orthorhombic InGaAl2Sb4 (space group Amm2) was studied in GGA-PBEsol, where its shear modulus (Hill average) equals 26.66 GPa, its Young's modulus (Hill average) equals 67.87 GPa, its Poisson's ratio (Hill average) equals 0.273, its Vickers hardness (empirical estimate) equals 4.026 GPa, its longitudinal speed of sound in a polycrystal equals 4.145 km/s and its transverse speed of sound in a polycrystal equals 2.317 km/s.